Calculated properties

non-crystalline In-Ga oxide of metal composition In:Ga = 1:1, Ga atom (bonded to 4 O; 3.32 Å from the defect) at an O vacancy holding two H (charge 0; as two H on metals; the missing O was bonded to 1 In and 2 Ga; nearest metals Ga at 1.9 Å, Ga at 2.0 Å, In at 2.2 Å, In at 3.5 Å and Ga at 3.7 Å) | LAK on r²SCAN geometries (remark: such values missed their lab check; a learned potential made the glass) | ⁷¹Ga quadrupole coupling constant (C_Q): 24.3 MHz
InGaZnO4 in the amorphous state, Ga atom (bonded to 4 O; 3.14 Å from the defect) at an O vacancy (charge +2; the missing O was bonded to 3 In and 1 Zn; nearest metals Zn at 1.7 Å, In at 2.2 Å, In at 2.3 Å, Ga at 3.1 Å and Ga at 3.3 Å) | LAK on r²SCAN geometries (remark: such values missed their lab check; a learned potential made the glass; includes a lasting rearrangement of the glass) | ⁷¹Ga quadrupole coupling constant (C_Q): 10.4 MHz
a-InGaZnO (In:Ga:Zn = 1:3:2), Ga atom (bonded to 4 O; 4.00 Å from the defect) at interstitial H (charge -1; as a hydroxyl; nearest metals Ga at 2.4 Å, Zn at 2.6 Å, In at 2.9 Å, Zn at 3.0 Å and Zn at 3.0 Å) | LAK on r²SCAN geometries (remark: such values missed their lab check; a learned potential made the glass; metals trap two of the electrons, and in HSE06 such forms are almost never as stable as charge +1; includes a lasting rearrangement of the glass) | ⁷¹Ga quadrupole coupling constant (C_Q): -10.9 MHz
non-crystalline In-Ga oxide of metal composition In:Ga = 1:5, Ga atom (bonded to 5 O; 3.88 Å from the defect) at interstitial H (charge -1; as H on metal; nearest metals Ga at 1.7 Å, In at 2.0 Å, Ga at 3.1 Å, Ga at 3.2 Å and Ga at 3.2 Å) | r2SCAN (remark: such values missed their lab check; a learned potential made the glass; usually not the lowest form at this charge; includes a lasting rearrangement of the glass) | ⁷¹Ga quadrupole coupling constant (C_Q): 20.7 MHz | electric field gradient asymmetry parameter: 0.84
non-crystalline In-Ga oxide of metal composition In:Ga = 3:1, Ga atom (bonded to 5 O at 1.87 to 2.02 Å), defect-free, melt-quenched sample 1 | LAK on r²SCAN geometries (remark: such values missed their lab check; a learned potential made the glass) | ⁷¹Ga quadrupole coupling constant (C_Q): 16.5 MHz
amorphous In-Ga-Zn oxide (In:Ga:Zn = 1:1:4), Ga atom (bonded to 4 O; 3.10 Å from the defect) at an O vacancy holding two H (charge 0; as two H on metals; the missing O was bonded to 2 Ga and 1 Zn; nearest metals Zn at 1.9 Å, Ga at 1.9 Å, Ga at 2.1 Å, Ga at 3.0 Å and Ga at 3.1 Å) | HSE06 on r²SCAN geometries (remark: such values missed their lab check; a learned potential made the glass; includes a lasting rearrangement of the glass; the sign means little, as η is near 1) | ⁷¹Ga quadrupole coupling constant (C_Q): -6.5 MHz
non-crystalline Ga-Zn oxide of metal composition Ga:Zn = 5:1, Ga atom (neighbours O at 1.87, 1.87, 1.94 and 1.95 Å; H at 1.68 Å; nearest metal Ga at 2.83 Å; 1.68 Å from the defect) at an O vacancy holding two H (charge 0; as two H on metals; the missing O was bonded to 2 Ga and 2 Zn; nearest metals Zn at 1.8 Å, Ga at 2.0 Å, Ga at 2.1 Å, Zn at 2.3 Å and Ga at 3.3 Å) | LAK on r²SCAN geometries (remark: such values missed their lab check; a learned potential made the glass) | ⁷¹Ga quadrupole coupling constant (C_Q): 14.5 MHz | electric field gradient asymmetry parameter: 0.43
amorphous Ga2O3, Ga atom (bonded to 4 O; 3.98 Å from the defect) at interstitial H (charge -1; as H on metal; nearest metals Ga at 1.6 Å, Ga at 2.1 Å, Ga at 2.8 Å, Ga at 2.8 Å and Ga at 3.5 Å) | r2SCAN (remark: such values missed their lab check; a learned potential made the glass; usually not the lowest form at this charge) | ⁷¹Ga quadrupole coupling constant (C_Q): 11.4 MHz | electric field gradient asymmetry parameter: 0.50
a-InGaZnO (In:Ga:Zn = 4:1:1), Ga atom (bonded to 4 O; 3.63 Å from the defect) at an O vacancy (charge +2; the missing O was bonded to 3 In and 1 Zn; nearest metals In at 2.3 Å, In at 2.4 Å, In at 2.4 Å, Zn at 2.7 Å and Ga at 3.6 Å) | HSE06 on r²SCAN geometries (remark: such values missed their lab check; a learned potential made the glass; includes a lasting rearrangement of the glass) | ⁷¹Ga quadrupole coupling constant (C_Q): -10.3 MHz
a-InGaZnO (In:Ga:Zn = 2:2:1), Ga atom (bonded to 4 O at 1.81 to 1.91 Å) (the higher in coupling of 2 such), defect-free, melt-quenched sample 8 | r2SCAN (remark: such values missed their lab check; a learned potential made the glass) | ⁷¹Ga quadrupole coupling constant (C_Q): 22.9 MHz | electric field gradient asymmetry parameter: 0.54
non-crystalline Ga-Zn oxide of metal composition Ga:Zn = 2:1, Ga atom (bonded to 4 O; 3.38 Å from the defect) at an O vacancy (charge +2; the missing O was bonded to 2 Ga and 2 Zn; nearest metals Ga at 1.8 Å, Zn at 2.3 Å, Zn at 2.6 Å, Ga at 2.6 Å and Zn at 3.0 Å) | HSE06 on r²SCAN geometries (remark: such values missed their lab check; a learned potential made the glass; includes a lasting rearrangement of the glass) | ⁷¹Ga quadrupole coupling constant (C_Q): -7.7 MHz
a-InGaZnO (In:Ga:Zn = 1:1:2), Ga atom (bonded to 4 O at 1.83 to 1.95 Å), defect-free, melt-quenched sample 3 | LAK on r²SCAN geometries (remark: such values missed their lab check; a learned potential made the glass) | ⁷¹Ga quadrupole coupling constant (C_Q): -27.3 MHz
a-InGaZnO (In:Ga:Zn = 4:2:3), Ga atom (bonded to 4 O at 1.81 to 1.90 Å), defect-free, melt-quenched sample 1 | r²SCAN with semicore states (remark: such values missed their lab check; a learned potential made the glass; the sign means little, as η is near 1) | ⁷¹Ga quadrupole coupling constant (C_Q): -9.3 MHz
a-InGaZnO (In:Ga:Zn = 1:3:6), Ga atom (bonded to 4 O at 1.80 to 1.87 Å) (the 4th highest in coupling of 4 such), defect-free, melt-quenched sample 3 | r²SCAN with semicore states (remark: such values missed their lab check; a learned potential made the glass) | ⁷¹Ga quadrupole coupling constant (C_Q): 12.5 MHz
a-InGaZnO (In:Ga:Zn = 3:1:2), Ga atom (bonded to 4 O; 3.42 Å from the defect) at an O vacancy holding two H (charge +2; as one H on metal and a hydroxyl; the missing O was bonded to 4 In; nearest metals In at 2.0 Å, In at 2.2 Å, In at 2.3 Å, In at 2.5 Å and Ga at 3.5 Å) | r2SCAN (remark: such values missed their lab check; a learned potential made the glass; includes a lasting rearrangement of the glass) | ⁷¹Ga quadrupole coupling constant (C_Q): 25.9 MHz | electric field gradient asymmetry parameter: 0.52
non-crystalline Ga-Zn oxide of metal composition Ga:Zn = 1:5, Ga atom (bonded to 4 O; 3.98 Å from the defect) at an O vacancy holding one H (charge -1; as H on metal; the missing O was bonded to 1 Ga and 3 Zn; nearest metals Zn at 1.4 Å, Zn at 1.9 Å, Zn at 2.0 Å, Ga at 2.3 Å and Zn at 3.3 Å) | LAK on r²SCAN geometries (remark: such values missed their lab check; a learned potential made the glass; it may ionize in a larger cell; metals trap two of the electrons, and in HSE06 such forms are almost never as stable as charge +1; the sign means little, as η is near 1) | ⁷¹Ga quadrupole coupling constant (C_Q): 18.4 MHz
non-crystalline In-Ga oxide of metal composition In:Ga = 2:1, Ga atom (bonded to 5 O; 2.57 Å from the defect) at interstitial H (charge +1; as a hydroxyl; nearest metals Ga at 2.5 Å, Ga at 2.6 Å, Ga at 2.6 Å, In at 2.8 Å and In at 2.9 Å) | r2SCAN (remark: such values missed their lab check; a learned potential made the glass) | ⁷¹Ga quadrupole coupling constant (C_Q): -5.1 MHz | electric field gradient asymmetry parameter: 0.49
a-InGaZnO (In:Ga:Zn = 2:3:1), Ga atom (with a share of the trapped electrons; neighbours O at 1.88, 1.89, 1.96 and 2.02 Å; nearest metal In at 2.63 Å; 1.99 Å from the defect) at an O vacancy (charge 0; the missing O was bonded to 1 In and 2 Ga; nearest metals In at 1.4 Å, Ga at 2.0 Å, Ga at 2.5 Å, Zn at 3.5 Å and Ga at 3.5 Å) | HSE06 on r²SCAN geometries (remark: such values missed their lab check; a learned potential made the glass; the sign means little, as η is near 1) | ⁷¹Ga quadrupole coupling constant (C_Q): 11.6 MHz | electric field gradient asymmetry parameter: 0.94
a-InGaZnO (In:Ga:Zn = 1:4:1), Ga atom (bonded to 5 O; 3.36 Å from the defect) at interstitial H (charge -1; as H on metal; nearest metals Ga at 1.5 Å, Zn at 1.7 Å, Ga at 2.9 Å, Ga at 3.3 Å and Ga at 3.4 Å) | LAK on r²SCAN geometries (remark: such values missed their lab check; a learned potential made the glass; usually not the lowest form at this charge) | ⁷¹Ga quadrupole coupling constant (C_Q): 11.9 MHz